First-principles data

Formula & Case & Theory & Remark & Result \\
\hline
dissociative electron capture by P(SH)₃ in the gas phase giving P(SH)₂ + SH⁻ & - & PBE0-D3(BJ)//ωB97X-D3(BJ) & not checked against measurements & thermochemical threshold at 0 K 0.38 eV \\
reaction NbCp(CO)4(g) + 2 SiCl4(g) + 29/6 H2(g) → NbSi2(s) + 5/3 CH3CCH(g) + 4 CO(g) + 8 HCl(g) & - & optB88-vdW//rev-vdW-DF2 & this method missed its lab check, putting depositions too far uphill & ZPE-uncorrected reaction energy (electronic energies only) 10.91 eV; reaction free energy ΔG(T = 200 °C, p_i = 1 bar for each gas) 6.19 eV; reaction free energy ΔG(T = 300 °C, p_i = 1 bar for each gas) 5.24 eV; reaction free energy ΔG(T = 400 °C, p_i = 1 bar for each gas) 4.30 eV \\
the gas-phase reaction Ti(NMe2)3(StBu) → Ti(NMe2)3 + StBu & - & a collision-limit estimate on r2SCAN-D4//PBE0-D3(BJ) & not checked against measurements & common logarithm of an upper bound on the high-pressure-limit rate constant in s⁻¹ at 200 °C -17.7; common logarithm of an upper bound on the high-pressure-limit rate constant in s⁻¹ at 300 °C -11.1; common logarithm of an upper bound on the high-pressure-limit rate constant in s⁻¹ at 400 °C -6.5 \\
the gas-phase dissociative ionization e⁻ + IrMe(CO)2 → Ir(CO)2 + CH3⁺ + 2 e⁻ & - & ωB97M-V//ωB97X-D3(BJ) & not checked against measurements & thermochemical threshold at 0 K 11.98 eV \\
amorphous-phase In₂O₃ & In atom (bonded to 6 O; 3.56 Å from the defect) at an O vacancy holding two H (charge +2; as one H on metal and a hydroxyl; the missing O was bonded to 4 In; nearest metals In at 1.9 Å, In at 2.2 Å, In at 2.3 Å, In at 2.5 Å and In at 3.7 Å) & HSE06 on r2SCAN geometries & such values missed their lab check, which had only other elements; a learned potential made the glass & ¹¹⁵In quadrupole coupling C_Q (eQV_zz/h) 149 MHz \\
gaseous CoOCl2 & name: dichlorooxocobalt & PBE0-D3(BJ)//ωB97X-D3(BJ) & not checked against measurements & vertical IP 11.33 eV; adiabatic IP (cation undergoes rearrangement) 10.57 eV; vertical electron affinity (VEA) 3.75 eV; vertical photodetachment energy of the anion 4.81 eV \\
Si–O hydrolysis (cluster: Si(OSiH₃)₂(OH)-OSiH₃, model for: SiO₂, reagent and solvent: water) & microsolvated by 3 additional waters, in pure water, associative channel & PBE0-D3(BJ)/SMD//B3LYP-D4 & this method missed its lab check; in ωB97M-V/SMD it lies below a neighboring minimum, so is no barrier from that side & ΔG(separated reactants → TS2) at 25 °C (H transfer) 74.3 kJ mol⁻¹; ΔG‡ for H transfer via TS3 measured from the separated reactants at 25 °C 70.1 kJ mol⁻¹ \\
Sr₄Ti₃O₁₀ in the Ruddlesden-Popper structure & (001)-oriented film, in-plane lattice constants fixed to those of SrRuO₃, space group I4/mmm & r2SCAN+rVV10 & not checked against measurements & O-projected weight of the valence band edge 0.98; Ti-projected weight of the conduction band edge 0.95 \\